DFT results

elementary step HCOOH* + * → CHOH* + O* on Rh(100) | harmonic transition-state theory on r2SCAN+rVV10//rev-vdW-DF2 (remark: the same calculation in rev-vdW-DF2 missed its lab check on barriers) | log₁₀ of the forward rate constant kf (s⁻¹) at 200 °C: 3.4 | log₁₀ of the forward rate constant kf (s⁻¹) at 300 °C: 4.9 | log₁₀ of the forward rate constant kf (s⁻¹) at 400 °C: 5.9 | log10 of the site-normalized backward rate constant in s⁻¹ at unit coverages, 300 °C: 3.7 | log10 of the probability of reaction per surface impingement from the gas at 300 °C: -2.9